{"compound": "aqueous [Sc(C2H5NO2)(OH)(H2O)4]²⁺", "system": "pentagonal bipyramidal, singlet, ligand bound by 2 carboxyl O, protonated at amine N; ligand, in any protonation state: glycinate", "method": "ωB97M-V/SMD//B3LYP-D4 with no outer waters", "lowest scandium–carboxyl oxygen Wiberg bond order": 0.29, "highest WBI among the bonds from Sc to the ligand's carboxyl O atoms": 0.30, "Sc–OH Wiberg bond index": 0.87, "minimum scandium–water Wiberg bond index": 0.28, "largest Sc–O(water) Wiberg bond index": 0.33}